Calculated properties

At the r2SCAN level, Sc₂Hf₅ZrN₈ (space group I4/mmm) (-3% equibiaxial strain in (110)) shows a strain component in the direction normal to (110) of 1.258 %. At the r2SCAN level, Ti₂Nb₂MoNi (space group P4mm) (-3% equibiaxial strain in (110)) shows a strain component in the direction normal to (110) of 3.937 %. At the PBEsol level, CrCo₂Ge (space group P4/mmm) (-1.6% equibiaxial strain in (110)) shows a strain component in the direction normal to (110) of 2.099 %. At the r2SCAN level, Nb4O5 (space group P42/nmc) (-0.8% biaxial strain in the (110) plane) shows a strain component in the direction normal to (110) of 0.619 %.